Calculated properties

NiIrBe2 (Fm-3m) was studied in DFT (PBEsol), where its line resistivity at 8 nm linewidth and 300 K (square cross-section) equals 13.5 μΩ·cm.
Ba3CaMoO7 (P21/m) was studied in HSE06 hybrid DFT, where its computed min. direct gap equals 3.11 eV.
Within vdW-DF-cx, LiSbTeO6 (No. 149) is found to have a crystallographic density Dx of 5.27 g/cm3 and an energy above the lowest-energy combination of other phases of -15 meV/atom.
Within HSE06, of the electrons alone, at long wavelengths, GaAlSb2 (P-4m2) is found to have a birefringence of 0.001 and a n of 3.440.
Within HSE06 hybrid DFT, CsLiZnSe2 (No. 119) is found to have a computed min. direct gap of 3.07 eV.
Li2CuSiP (No. 44) was studied in r2SCAN meta-GGA, where its crystallographic density Dx equals 3.08 g/cm3, its energy above the lowest-energy combination of other phases equals 190 meV/atom, its crystal binding energy relative to isolated atoms equals 3.34 eV per atom and its density of states at the Fermi level equals 0.20 per eV per atom.
LiSr2CuH6 (I4/mmm) (no spin) was studied in r2SCAN+rVV10, where its volume per atom equals 11 Å³/atom.
Within G0W0 with spin-orbit coupling, LiAsTe2 (Fd-3m) is found to have a computed bandgap of 1.2 eV.
Pd2AgHg (No. 139) was studied in r2SCAN meta-GGA, where its net spin moment equals 0.0 μB/atom.
Within r2SCAN+D4, Sc3AsO6 (No. 199) is found to have a minimum optical phonon frequency at q = 0 of 147 cm-1, a highest Γ-point phonon frequency including LO–TO splitting of 721 cm-1 and a smallest principal static dielectric constant of 18.25.
SrHf2S4 (No. 10) was studied in r2SCAN meta-GGA, where its volume per atom equals 23 Å³/atom.
AlGeSe (R-3m) was studied in r2SCAN meta-GGA, where its crystallographic density Dx equals 3.96 g/cm3 and its crystal binding energy relative to isolated atoms equals 3.92 eV per atom.
Within r2SCAN, harmonic, HfTiO4 (Cmm2) is found to have a r2SCAN frequency of the lowest optical mode at Γ (negative values denote imaginary frequencies) of 131 cm-1, a r2SCAN frequency of the highest-lying Γ phonon before the LO-TO correction of 821 cm-1, a r2SCAN minimum phonon frequency ω_min over cell-doubling modes (< 0 if imaginary) of -11 cm-1, a frequency of the leading phonon instability in r²SCAN (negative, 0 if no mode is unstable) of -11 cm-1 and a phonon cutoff frequency from r2SCAN of 836 cm-1.
Within r2SCAN+rVV10, BiZnF6 (No. 83) is found to have a crystallographic density Dx of 4.82 g/cm3, an energy above the lowest-energy combination of other phases of 154 meV/atom, a crystal binding energy relative to isolated atoms of 3.45 eV per atom and a density of states at the Fermi level of 0.15 per eV per atom.
Within r2SCAN meta-GGA, Ba2NiSi (No. 59) is found to have a computed bandgap of 0.0 eV.
Within r2SCAN+rVV10, BaTh2Se6 (No. 71) is found to have a smallest principal value of the plasma frequency tensor of 0.73 eV, a largest principal plasma frequency of 6.61 eV, an rms Fermi velocity of 10.99 10⁵ m/s, an electron mean free path–resistivity product λρ_0 of 38.2 10⁻¹⁶ Ω m², a ρ0λ along the optimal transport axis of 13.8 10⁻¹⁶ Ω m² and a ρλ figure of merit along the least favorable axis of 387.1 10⁻¹⁶ Ω m².